Simulation summary

rhombohedral Ga4AlP5(11-20) surface (space group R3m), 7.7 Å thick film by DFT (PBEsol) -> valence band maximum below the vacuum level 5.44 eV
RhPoBr (space group C2/m), sheet, 3 layers by r2SCAN+D3(BJ) -> electron affinity χ 4.13 eV
tetragonal CrOF3 (space group P41), neutral F-site vacancy (V_F) (site 2 of 3), vs. pure elements, 40 atoms/cell by HSE06 hybrid DFT -> ΔEf 2.39 eV
IrCuZnGa, film with its surfaces parallel to the (100) planes, ~10 Å thick by HSE06 hybrid DFT -> work function Φ 4.46 eV
monoclinic Ta5Fe (space group C2/m) by r2SCAN meta-GGA -> unit-cell parameter a 10.26 Å, cell length b 3.252 Å, unit cell dimension c 6.404 Å, density 15.79 g cm⁻³, avg. NN distance rNN 2.741 Å, lattice angle β of the conventional cell 108.8 degrees
rhombohedral GaAl3PSb3 (space group R3m) by PET-OMat-S (machine-learned potential) -> formation energy from the elements -0.17 eV per atom
tetragonal UNi2P2 (space group I4/mmm) by AM05 -> average DOS within approximately ±0.4 eV of the Fermi level 1.353 states/eV per atom, degree of spin polarisation around EF 38.16 %, largest single-site spin moment (m_max) 1.330 Bohr magnetons
tetragonal Au5Ag4(100) surface (space group I4/mmm), 17.3 Å thick film by DFT (PBEsol) (remark: doubtful) -> average DOS within approximately ±0.2 eV of the Fermi level 0.323 states/eV per atom
hexagonal Ti4AlSiC2(11-20) surface (space group P-6m2), 7.6 Å thick film by HSE12 -> work function Φ 3.18 eV
Rb2VF5 (space group Immm) by PBEsol+DMFT -> largest long-lived d-shell local moment in the paramagnetic state 1.962 Bohr magnetons, maximum instantaneous local moment of a d shell 2.079 Bohr magnetons
Ba2AuAg3Sn4 (space group P-4m2), In substituting for Au, 1 in 4 by rMS-RPBEl -> average DOS within approximately ±0.4 eV of the Fermi level 0.442 states/eV per atom
HfPd4Au4 (space group I4/mmm), (001) surface, 3.9 Å film by DFT (PBEsol) -> specific surface energy 1.68 J/m2
tetragonal HfPdCu (space group P4/nmm), Ni-on-Pd substitution (Ni_Pd), 1-in-8 replacement by r2SCAN meta-GGA -> substitution energy E_sub 0.70 eV
hexagonal Ca2RhZn3(10-10) surface (space group P63/mmc), 9.2 Å thick film by HSE06 hybrid DFT -> average DOS within approximately ±0.2 eV of the Fermi level 0.436 states/eV per atom
orthorhombic Ca2Au2Cu (space group Immm) by TM -> average DOS within approximately ±0.2 eV of the Fermi level 0.412 states/eV per atom
K2PdSe2 (space group Cmc21) by r2SCAN meta-GGA -> atomic volume 27.9 A^3/atom
Sr2O5I (space group C2) by MACE-MPA-0 (machine-learned potential) -> atomic volume 18.7 A^3/atom
AuCu3-type YTl3, neutral Y-site vacancy (V_Y), thallium-rich, 32 atoms/cell by MACE-MPA-0 (machine-learned potential) -> ΔEf 0.88 eV
trigonal Fe2Co3Pt (space group P-3m1), neutral Co-site vacancy (V_Co) (14-fold site), supercell of 36 atoms by DFT (PBEsol) -> average DOS within approximately ±0.4 eV of the Fermi level 0.968 states/eV per atom, degree of spin polarisation around EF -44.50 %, total magnetization of the cell 62.74 Bohr magnetons, largest single-site spin moment (m_max) 2.751 Bohr magnetons
tetragonal ScGa3Al2N6 (space group P-4m2), neutral Al-site vacancy (V_Al), vs. pure elements, 48 atoms/cell by PET-OMat-S (machine-learned potential) -> ΔEf 8.35 eV
tetragonal LaPt2ZnSi (space group P4/nmm), neutral C interstitial defect (C_i), supercell of 30 atoms by optB88-vdW -> average DOS within approximately ±0.4 eV of the Fermi level 0.544 states/eV per atom
tetragonal BaAu2AlSn (space group P4/nmm) by SOGGA11 -> average DOS within approximately ±0.4 eV of the Fermi level 0.472 states/eV per atom
Ta2Ru3Al (space group P4/mmm), (101) surface, 8.8 Å film by r2SCAN meta-GGA -> work function Φ 3.72 eV
tetragonal VPd2Cu(110) surface (space group P4/mmm), 9.6 Å thick film by HSE06 hybrid DFT -> average DOS within approximately ±0.2 eV of the Fermi level 0.595 states/eV per atom
orthorhombic K2PdF3Br(010) surface (space group Amm2), 14.8 Å thick film by r2SCAN+D3(BJ) -> specific surface energy 0.52 J/m2
hexagonal Zr3CuAl3Si2(10-10) surface (space group P-62m), 11.6 Å thick film by HSE06 hybrid DFT -> average DOS within approximately ±0.2 eV of the Fermi level 0.410 states/eV per atom
monoclinic Sn3GeSSe7 (space group Cm), free-standing 2D crystal, 1 ML by r2SCAN meta-GGA -> electron affinity χ 5.36 eV
triclinic PtTeCl2 (space group P-1) by r2SCAN+rVV10 -> CBM effective mass 0.58 m_e
monoclinic K2NaInP2 (space group C2/c), neutral H interstitial defect (H_i), vs. pure elements, 24 atoms/cell by DFT (PBEsol) -> ΔEf 0.97 eV
rhombohedral Ti2InN (space group R3m) by DFT (PBEsol) -> atomic volume 14.0 A^3/atom
trigonal SrMn2F6(10-11) surface (space group P-31m), 10.5 Å thick film by HISS -> theoretical band-gap energy 5.50 eV
tetragonal RuCuGa2(110) surface (space group P4/mmm), 4.4 Å thick film by WC -> work function Φ 4.62 eV